Computed values

- ScNi4As2 [P4_2/mnm], V_As[0] defect, 28-atom cell, chemical potentials of the pure elements: DFT (PBEsol) E_form 3.0 eV
- Ir2Cu3Al3 [P3m1], neutral Al vacancy (6-fold site), 32-atom cell, from the pure elements: DFT (PBEsol) E_form 2.2 eV
- ScAl5N6 [P-4m2], V_Sc[0] defect, 48-atom cell, chemical potentials of the pure elements: rSCAN (remark: doubtful: it includes the strain energy of another functional's geometry) E_form 9.2 eV
- Ba2IrMnO6 [Fm-3m], V_Mn[0] defect, 40-atom cell, chemical potentials of the pure elements: r2SCAN+rVV10 E_form 5.0 eV